Simulation summary

* Eu2PtAu in Fm-3m, -1.2% biaxial strain in the (001) plane: SevenNet-l3i5 (machine-learned potential) cell volume per atom 24.9 Å³ per atom
* LaScTa2O8 in Cm, uniaxial strain ε = -0.75% along [001]: SevenNet-0 (machine-learned potential) cell volume per atom 13.8 Å³ per atom
* TaHf$_2$V$_2$N$_5$ in R3m, 4 GPa: PBE cell volume per atom 10.2 Å³ per atom
* MoReSn$_2$S$_8$ in Pmm2: rev-vdW-DF2 cell volume per atom 20.7 Å³ per atom